Relaxed structures from a DFT study of the aqueous cleavage of the In-O bond of In(OH)2(H2O)-OIn(OH)2(H2O) (a cluster model of In2O3) by oxalic acid; 3 further explicit waters

They can include metastable forms and fragments. Learned potentials proposed many of the starting structures.

An intermediate (2 C, 16 H, 2 In and 14 O atoms, singlet), relaxed in B3LYP-D4 in a continuum of water:
34
pbc="F F F"
O 1.138 -1.485 1.474
In 2.067 -0.149 0.145
O 1.49 1.445 1.69
O 2.255 -1.908 -1.316
O 0.329 0.493 -0.995
In -1.694 0.255 -0.348
O -2.307 -1.193 -1.722
O -1.349 -1.337 1.165
O -2.19 2.007 -1.78
O -4.498 2.012 2.26
C -3.53 1.608 1.611
O -3.591 0.8 0.617
C -2.092 2.104 2.011
O -1.954 2.851 2.979
O -1.138 1.674 1.263
O 3.459 1.032 -0.837
O 4.004 -0.835 1.277
O -0.179 -2.802 -1.907
H -0.318 -1.454 1.307
H 1.937 2.29 1.525
H 1.342 -2.23 -1.585
H 2.704 -1.655 -2.138
H -0.976 -2.192 -1.894
H -1.682 -2.196 0.86
H -0.246 -3.305 -2.732
H -2.926 2.559 -1.465
H 0.513 1.634 1.61
H 2.992 1.578 -1.487
H 3.851 -1.043 2.214
H -2.543 -0.778 -2.565
H 0.411 0.165 -1.904
H -1.442 2.617 -1.899
H 4.72 -0.178 1.268
H 1.443 -2.387 1.298

An intermediate (2 C, 16 H, 2 In and 14 O atoms, singlet), relaxed in B3LYP-D4 in a continuum of water:
34
pbc="F F F"
O 2.064 -3.172 1.771
In 0.88 -1.608 1.119
O 1.629 -0.223 2.773
O -0.018 -2.775 -0.572
O -0.6 -0.121 0.699
In -0.933 0.554 -1.337
O 0.914 0.103 -2.266
O -1.69 -1.353 -1.877
O -1.746 1.512 -3.263
O 0.746 4.456 -0.309
C 0.519 3.238 -0.247
O -0.401 2.646 -0.92
C 1.385 2.388 0.704
O 0.864 2.101 1.822
O 2.519 2.04 0.304
O 2.324 -0.676 -0.3
O -0.7 -2.437 2.582
O -3.001 1.222 -0.539
H 2.878 -3.19 1.245
H 1.46 0.73 2.496
H -0.749 -2.265 -1.101
H -0.403 -3.619 -0.291
H -3.732 1.072 -1.163
H -2.586 -1.472 -1.528
H -3.245 0.738 0.268
H -1.965 2.455 -3.167
H 2.586 -0.304 2.91
H 2.599 0.196 0.063
H 1.796 -0.396 -1.149
H 1.325 0.91 -2.609
H -0.338 -2.712 3.441
H -1.393 -1.788 2.788
H -2.551 1.09 -3.607
H -0.435 0.659 1.259

An intermediate (2 C, 16 H, 2 In and 14 O atoms, singlet), relaxed in B3LYP-D4 in a continuum of water:
34
pbc="F F F"
O 2.521 -2.751 1.734
In 0.973 -1.548 1.084
O -2.963 0.597 -1.321
O 0.935 -2.417 -0.982
O -0.73 -0.418 0.449
In -0.656 0.73 -1.388
O -0.6 -3.122 1.726
O -1.225 1.959 -3.251
O 0.662 -0.62 3.146
O -0.872 4.397 0.982
C -0.632 3.214 0.698
O -1.009 2.651 -0.393
C 0.154 2.368 1.717
O -0.537 1.623 2.472
O 1.403 2.468 1.716
O 1.416 1.128 -1.588
O -0.527 -1.04 -2.553
O 2.348 0.121 0.554
H -0.39 -4.028 1.443
H -3.269 -0.207 -0.87
H 1.815 -2.503 -1.381
H 0.344 -1.898 -1.66
H 2.043 0.504 -0.36
H -0.66 1.762 -4.017
H 2.176 0.878 1.16
H 0.266 0.298 3.031
H -3.38 0.577 -2.199
H 1.754 0.681 -2.378
H 1.496 -0.5 3.628
H -1.477 -2.931 1.353
H -1.396 -1.457 -2.656
H -1.142 2.917 -3.107
H 2.17 -3.602 2.035
H -1.013 0.169 1.174

The products' complex (2 C, 16 H, 2 In and 14 O atoms, singlet), relaxed in B3LYP-D4 in a continuum of water:
34
pbc="F F F"
O 1.616 -3.524 1.377
In 0.32 -1.934 1.184
O 1.292 -0.576 2.774
O -0.704 -2.527 -0.781
O -1.337 -0.683 1.367
In -0.564 1.499 -1.78
O 1.314 2.558 -2.638
O -2.24 0.511 -0.665
O -0.971 -3.34 2.529
O -0.955 4.218 1.474
C -0.663 3.365 0.63
O -1.096 3.317 -0.573
C 0.335 2.222 1.019
O 0.67 2.055 2.2
O 0.742 1.515 0.037
O -1.66 2.202 -3.392
O 0.111 -0.47 -2.227
O 1.76 -0.865 -0.213
H 2.149 2.228 -2.265
H 1.151 0.388 2.57
H -0.334 -3.342 -1.157
H -0.492 -1.796 -1.446
H 1.307 -0.823 -1.108
H -1.882 0.027 0.182
H 1.663 0.08 0.066
H -1.608 -2.868 3.09
H 2.252 -0.697 2.845
H -1.748 1.496 -4.049
H -0.461 -3.911 3.128
H 1.404 2.467 -3.602
H 0.308 -0.583 -3.168
H -2.892 1.157 -0.353
H 2.418 -3.33 0.87
H -1.205 -0.035 2.074

The products' complex (2 C, 16 H, 2 In and 14 O atoms, singlet), relaxed in B3LYP-D4 in a continuum of water:
34
pbc="F F F"
O -0.842 -4.152 1.612
In -0.736 -2.176 1.108
O -2.254 1.161 -0.438
O -1.081 -2.195 -1.1
O -2.295 -0.814 1.182
In -0.207 1.73 -1.173
O 2.132 -1.725 -1.817
O 2.041 2.197 -1.533
O -0.151 -1.47 3.193
O -0.114 3.83 2.518
C -0.051 3.066 1.552
O -0.289 3.371 0.334
C 0.36 1.574 1.796
O 0.46 1.144 2.953
O 0.564 0.884 0.738
O -0.797 3.059 -2.652
O 0.038 -0.137 -2.155
O 1.351 -1.626 0.71
H 2.977 -1.26 -1.913
H -2.262 0.361 0.21
H -0.661 -2.956 -1.531
H -0.674 -1.36 -1.546
H 1.676 -1.78 -0.228
H 2.586 1.964 -0.762
H 1.285 -0.636 0.783
H 0.152 -0.518 3.15
H -2.859 0.93 -1.16
H -0.822 2.602 -3.506
H 0.591 -1.97 3.571
H 1.426 -1.056 -2.049
H -0.227 -0.046 -3.083
H 2.208 3.142 -1.688
H -1.122 -4.67 0.842
H -2.402 -0.468 2.081

The reactants' complex (2 C, 16 H, 2 In and 14 O atoms, singlet), relaxed in B3LYP-D4 in a continuum of water:
34
pbc="F F F"
O 3.77 2.191 -0.915
In 2.273 1.053 -0.091
O 1.962 0.095 1.73
O 3.236 -0.835 -0.91
O 0.437 0.628 -1.097
In -1.414 0.741 0.017
O -2.549 1.784 -1.656
O -1.096 2.63 0.852
O -2.146 -1.057 -1.072
O 0.14 -2.191 -1.442
C 0.63 -2.866 -0.488
O 1.85 -2.915 -0.19
C -0.344 -3.682 0.384
O -0.922 -3.05 1.318
O -0.487 -4.892 0.108
O 1.419 2.982 0.711
O -3.454 0.537 1.03
O -0.597 -0.466 1.66
H 4.418 1.608 -1.339
H 2.161 0.688 2.47
H 3.338 -0.817 -1.875
H 2.707 -1.672 -0.696
H -0.7 -1.459 1.515
H -1.408 2.655 1.769
H 0.398 -0.282 1.743
H -2.753 -1.596 -0.539
H -2.536 1.303 -2.501
H 0.393 2.907 0.796
H 1.6 3.745 0.141
H -2.217 2.676 -1.854
H -3.885 1.392 1.201
H -3.397 0.098 1.897
H -1.335 -1.635 -1.258
H 0.507 -0.296 -1.421

The reactants' complex (2 C, 16 H, 2 In and 14 O atoms, singlet), relaxed in B3LYP-D4 in a continuum of water:
34
pbc="F F F"
O 2.852 3.097 -1.451
In 1.853 1.64 -0.403
O 2.012 0.834 1.509
O 3.214 0.048 -1.295
O 0.1 0.669 -1.157
In -1.573 0.351 0.178
O -3.148 0.897 -1.374
O -1.714 2.322 0.863
O -1.868 -1.657 -0.732
O 0.124 -3.012 1.591
C 0.766 -3.537 0.633
O 0.958 -4.759 0.452
C 1.363 -2.567 -0.405
O 0.597 -2.14 -1.319
O 2.574 -2.255 -0.272
O 0.597 3.291 0.465
O -3.338 -0.336 1.456
O -0.28 -0.429 1.767
H 3.571 2.693 -1.96
H 2.728 0.182 1.537
H 2.976 -0.88 -0.968
H 3.17 0.016 -2.264
H -0.111 -1.421 1.683
H -1.955 2.343 1.801
H 0.626 0.024 1.712
H -2.246 -2.296 -0.106
H -3.081 0.397 -2.206
H -0.364 2.96 0.654
H 0.521 4.053 -0.13
H -3.127 1.835 -1.627
H -4.115 0.246 1.393
H -3.123 -0.381 2.403
H -0.951 -2.007 -0.983
H 0.389 -0.222 -1.446
